At the DFT-r2SCAN level, O replacing N (O_N) (site 2 of 6) in ScAlN2 (P3m1) (1/18 substitution) shows a total magnetic moment per cell of 0.975 Bohr magnetons and a largest on-site spin moment of 0.083 Bohr magnetons.
At the DFT-PBEsol level, Mg5Al2Zn (Amm2) shows an atomic volume of 19 Å3/atom.
According to DFT (LDA), the (001) surface of CdO (Fm-3m) (20.9 Å film) has a surface energy γ of 0.8 J/m². In the lab, CdO (Fm-3m) shows a mean surface energy of 0.5 J/m² (rough surface enthalpy from heat of dissolution of powder, heat of solution calorimetry).
According to MEAM (force field), MnFe3 (Cmmm) has an atomic volume of 12 Å3/atom.